DFT results

Compound & Symmetry & Method & Result \\
\hline
Nb12PtAl3 & Pmmm & r2SCAN meta-GGA & DOS at the Fermi level (SOC included) 1.09 per eV per atom; E_coh (SOC) 6.07 eV per atom \\
Ga3 Ir4 Sr2 Zn1 & P-4m2 & r2SCAN meta-GGA & DOS at the Fermi level (SOC included) 0.36 per eV per atom \\
Au3 Ba2 Sn4 Zn1 & P-4m2 & r2SCAN meta-GGA & DOS at the Fermi level (SOC included) 0.37 per eV per atom \\
ThCuAsO & P4/nmm & r2SCAN meta-GGA & DOS at the Fermi level (SOC included) 0.02 per eV per atom \\